First-principles data

clean Cu(111) vs. amorphous TiO2 with 4.1 OH/nm², initial uptake of dichlorobis(cyclopentadienyl)hafnium with no inhibitor, precursor at 10 Pa by transition-state theory on optB88-vdW//r2SCAN+rVV10 (no better than guessing on published processes) (remark: r2SCAN+rVV10 missed its lab check on sticking probabilities; first steps on ideal surfaces, not a film's selectivity; one patch of a glass that a learned potential made; the limits are for a further step that takes 1 s or no time; this approach missed its lab check on selectivity; uptake on Cu(111) may be too high; uptake on TiO2 may be too high) => lower bound on log10(r_uptake on Cu(111) / r_uptake on TiO2) at 150 °C -9.2, lower bound on log10(r_uptake on Cu(111) / r_uptake on TiO2) at 250 °C -10.6, lower bound on log10(r_uptake on Cu(111) / r_uptake on TiO2) at 350 °C -9.3, orders of magnitude by which uptake on Cu(111) is faster than on TiO2 at 150 °C, upper limit -2.0, orders of magnitude by which uptake on Cu(111) is faster than on TiO2 at 250 °C, upper limit -2.5, orders of magnitude by which uptake on Cu(111) is faster than on TiO2 at 350 °C, upper limit -2.3